Computed values

When the 12 Zn atoms in amorphous In-Ga-Zn oxide (In:Ga:Zn = 2:3:1) (defect-free, quenched sample 8) is calculated with r²SCAN (remark: not checked against measurements; a learned potential made the glass), the average initial-state Zn 1s binding energy shift of the 10 atoms coordinated by 4 O, relative to the average over all Zn atoms is -0.01 eV.